| formula | symmetry | system | theory | result |
|---|---|---|---|---|
| TaNb2Au6Ga3 | Cmmm | - | r2SCAN+SOC | volume 17.0 Å³ per atom |
| cubic Al2NiRh | Fm-3m | - | PET-OMAD-S (machine-learned potential) | volume 12.5 Å³ per atom |
| Cd2MnI5Cl | Cm | +3% uniaxial strain along [100] | r2SCAN+rVV10 | longest distance from Cd to its first shell of neighbours 3.037 Å; mean transverse strain -0.876 % |
| orthorhombic Ag2O3 | Fdd2 | -3% equibiaxial strain in (100) | DFT (PBEsol) | energy relative to the unstrained cell 11.98 meV/atom; mean in-plane stress, positive in tension -5.329 GPa |
| tetragonal AlZn2MgCa | I-4m2 | - | SG4 | density of states within about 0.2 eV of the Fermi level 0.490 states/eV per atom |
| tetragonal Ni4Pt2PdCoGe2Si2 | I4mm | - | r2SCAN+rVV10 | volume 12.6 Å³ per atom |
| orthorhombic Mg5S3SeTe | Imm2 | - | vdW-DF-cx | volume 25.4 Å³ per atom |
| orthorhombic Pb4GeSn3 | Cmm2 | +3.6% strain applied along the [001] axis | DFT (r2SCAN) | computed band gap 0.00 eV |